Computed values

zinc impurity at the CSL Σ5 (210)[001] symmetric tilt boundary in fcc rhodium, solute swapped for a Rh atom 3.6 Å from the plane of the boundary, one per 0.81 nm² of boundary area
functional: r²SCAN
remark: this method missed its lab check
energy change on moving the solute from a substitutional site in bulk Rh to the segregation site: -0.09 eV